Calculated properties

At the transition-state theory on ωB97M-V//r²SCAN+rVV10 level, the reaction [CH3O3S]* + MoO2Cl2 → Cl* + [CH3O3S]MoO2Cl at a full inhibitor layer of methanesulfonic acid (bound by MeSO3H + OH* → CH3SO3* + H2O; 3.6 per nm²) on amorphous Al2O3 with 7.2 OH per nm² (1.11 nm² cell, gas at 10 Pa) (remark: not checked against measurements; from a constrained structure, not a true saddle; one patch of a glass that a learned potential made; the slab has a lower form; the true top may be higher; with estimated vibrations) shows a Arrhenius activation energy of the reaction from the adsorbed state (400 °C) of 1.07 eV, a log10 of the rate constant of the reaction from the adsorbed state in s⁻¹ (400 °C) of 5.2 and a log10 of the reaction probability per collision (400 °C) of -6.2.